## the reaction Ru(Me-amd)* + H* → Ru* + HMe-amd* on Al-terminated RuAl(100), HMe-amd: N,N'-dimethylacetamidine, Me-amd: N,N'-dimethylacetamidinate
RPBE//rev-vdW-DF2 results
remark: the saddle is only one stage's, and another may be higher; a lower path, on which other bonds change too, may exist; DFT didn't follow the whole path
activation barrier from the separately adsorbed reactants: 1.43 eV

## (21-31) TB in TiB2 (AlB2 structure)
LDA + Landauer transport results
remark: the same calculation in r2SCAN missed its lab check on pure metals' clean boundaries; its magnetic state is unsure
specific resistance of one spin channel alone (spin up): 9.61 fΩ m²
specific resistance of one spin channel alone (spin down): 9.61 fΩ m²

## low-density a-InGaZnO4 (ρ = 5.53 g/cm³), O atom (bonded to 3 Ga at 1.82 to 2.10 Å), defect-free, quenched sample 1
HSE06 on r²SCAN geometries results
remark: such values missed their lab check; a learned potential made the glass
quadrupole coupling C_Q of ¹⁷O: 5.41 MHz

## amorphous indium-gallium oxide (1:1 In:Ga), In atom (bonded to 5 O; 3.86 Å from the defect) at interstitial H (charge -1; as a hydroxyl; nearest metals Ga at 2.5 Å, In at 2.6 Å, Ga at 2.8 Å, In at 3.2 Å and In at 3.3 Å)
r2SCAN results
remark: not checked against measurements; a learned potential made the glass; metals trap two of the electrons, and in HSE06 such forms are almost never as stable as charge +1; without the cell's charged background, about 0.2 eV higher per unit of positive charge; with the core hole its sign may differ
initial-state In 1s binding-energy shift (relative to its element's mean in the defect-free film): -0.06 eV
initial-state In 1s binding-energy shift (relative to the same atom without the defect): -0.13 eV

## hydrogenated amorphous silicon carbonitride (SiCN:H) with 39% H (modelled as Si36N22C28H54), reaction Si-H + NH3 → Si-NH2 + H2 of one molecule with one Si-H bond, at one 1.49 Å bond picked for a low transition state, with the attacked Si bonded to 1 H, 1 N and 2 C, and the leaving H to 1 Si
r²SCAN on r²SCAN+rVV10 geometries results
remark: the same calculation in r2SCAN+rVV10 missed its lab check on reaction energies; the glass is a bond-switching model
reaction energy (from the free gas and the empty glass, with the by-product removed to the gas, negative if favourable): -0.48 eV

## cubic aluminium arsenide, Ti interstitial defect, with the pure elements as reservoirs
r²SCAN with HSE06 band edges results
remark: a lower state may be missing; not checked against measurements
formation energy with Fermi level in mid gap: 1.22 eV
most stable charge with Fermi level in mid gap: 1 e

## the gas-phase dissociation AlMe(OAc)⁻ → Al(OAc) + CH3⁻
ωB97M-V//ωB97X-D3(BJ) results
remark: not checked against measurements
dissociation energy at 0 K: 2.64 eV

## a-HfO2/a-InGaZn4O7 stack, O vacancy with added 2 H (charge +4; 1.2 Å into the amorphous InGaZn4O7 from the interface; nearest its centre are O at 1.4 Å, H at 1.7 Å and Zn at 2.0 Å) in a stack
PBEsol on HSE06 geometries results
remark: atoms' shifts narrowly missed their lab check; one small model of the interface; includes a wider rearrangement of the stack; the passivant doesn't stay bonded at the defect
initial-state Zn 2p binding-energy shift caused by the defect (one atom 3.5 Å from the defect's centre): 0.67 eV
initial-state Zn 2p binding-energy shift caused by the defect (one atom 3.7 Å from the defect's centre): 1.07 eV
initial-state O 1s binding-energy shift caused by the defect (one atom 3.7 Å from the defect's centre): 0.66 eV
initial-state O 1s binding-energy shift caused by the defect (one atom 3.8 Å from the defect's centre): 0.51 eV
initial-state Zn 2p binding-energy shift caused by the defect (one atom 4.1 Å from the defect's centre): 0.54 eV
initial-state O 1s binding-energy shift caused by the defect (one atom 4.4 Å from the defect's centre): 0.68 eV

## amorphous indium gallium zinc oxide with an atomic ratio of In:Ga:Zn = 10:1:1, O atom (neighbours Ga at 1.88 Å (which has 4 O), In at 2.14 Å (5 O), In at 2.19 Å (6 O), In at 2.28 Å (5 O); 2.76 Å from the defect) at interstitial H (charge -1; as H on metal; nearest metals In at 1.8 Å, In at 2.1 Å, In at 2.9 Å, In at 2.9 Å and In at 3.2 Å)
HSE06 on r²SCAN geometries results
remark: such values missed their lab check; a learned potential made the glass; usually not the lowest form at this charge
quadrupole coupling C_Q of ¹⁷O: 2.63 MHz
field-gradient asymmetry η: 0.83

## aniline adsorbed on fluorinated rutile TiO2(110), with 5.2 terminal F and 5.2 bridging F per nm², coverage 0.87 per nm², intact
r²SCAN+rVV10 results
remark: the gap nearly closes, so it's sensitive to the cell and method; the surface is metastable, as it has a lower form
deformation energy of the surface: 0.32 eV
deformation energy of the adsorbate: 0.10 eV
interaction energy of the deformed adsorbate and surface: -1.57 eV
nonlocal dispersion term of the adsorption energy: -0.39 eV

## missing O atom with 2 H atoms added, near the boundary of amorphous Al2O3 on amorphous InGaZnO4, 2.4 Å into the amorphous InGaZnO4 from interface 1
HSE06 results
remark: one site in one model
net spin moment (charge state +2): 0.00 μB

## Ta(NH3)I4* → TaI4* + NH3* on TaN(10-11) (ε phase, N-term.)
optB88-vdW//rev-vdW-DF2 results
remark: this method puts whole depositions too far uphill
reaction energy (each species adsorbed separately): -0.54 eV

## α-PbO2 phase of TiO2 with 4 germanium in place of titanium per 8 formula units, one quasi-random cell, stress-free
LDA results
remark: the same calculation in r2SCAN+rVV10 missed its lab check; these methods wrongly put other TiO2 phases below rutile; the α-PbO2-type cell's phonons weren't tested
energy relative to the rutile phase: 0.2 meV per formula unit

## a-Si3N4 with 4.3 NH2/nm² and 4.3 NH/nm², bis(cyclopentadienyl)ruthenium adsorbed, 1.16 nm² cell
r²SCAN+rVV10 results
remark: not checked against measurements; one patch of a glass that a learned potential made; the slab has a lower form
molecular adsorption energy (negative if bound): -0.82 eV

## the gas-phase dissociative electron attachment e⁻ + Si(OMe)3(O2CH) → Si(OMe)3 + O2CH⁻
ωB97M-V//ωB97X-D3(BJ) results
remark: not checked against measurements
thermochemical threshold energy at 0 K: 2.12 eV

## gas-phase ligand exchange Ru(C2H5)Cp(CO)2 + AlH(CH3)2 → RuHCp(CO)2 + Al(C2H5)(CH3)2
ωB97M-V//ωB97X-D3(BJ) results
remark: not checked against measurements
reaction enthalpy at 298 K: -60.3 kJ/mol
Gibbs energy of reaction at 100 °C and 1 bar: -65.4 kJ/mol
Gibbs energy of reaction at 200 °C and 1 bar: -66.6 kJ/mol
Gibbs energy of reaction at 300 °C and 1 bar: -67.8 kJ/mol
Gibbs energy of reaction at 400 °C and 1 bar: -68.9 kJ/mol